First-principles data

According to r2SCAN+U+rVV10, LuCrF5 [P-1] has a largest atomic moment of 3.02 μB, a magnetisation of 0.00 T and a lead of parallel spins over the best other order of -1 meV per magnetic atom.